When zinc-blende GaP is calculated with PBE+D3(BJ), the energy difference ΔE with respect to the wurtzite phase is -11.06 meV atom⁻¹.
When cubic CdTe is calculated with bond-order (force field) (remark: doubtful: it includes the strain energy of another functional's geometry), the energy difference ΔE with respect to the wurtzite phase is -0.20 meV atom⁻¹.
When 3C-AlN is calculated with DFT-LDA, the energy difference ΔE with respect to the wurtzite phase is 21.78 meV atom⁻¹.
When B3 ZnO is calculated with DFT-LDA (remark: doubtful: it includes the strain energy of another functional's geometry), the energy difference ΔE with respect to the wurtzite phase is 6.55 meV atom⁻¹.